DFT results

| crystal | system | functional | remark | energy relative to the antipolar Pbca film [meV per formula unit] |
|---|---|---|---|---|
| t-phase ZrO2 (P42/nmc) with 6.25% Ca (cation-site basis) and 3.12% compensating O vacancies (O-site basis) | -2% biaxial strain relative to the polar phase's (111) plane, lowest-energy orientation for this phase, one Zr30Ca2O62 SQS cell | r²SCAN+rVV10 | this method missed its lab check; the tetragonal cell is distorted, and is tetragonal only on average | -29.1 |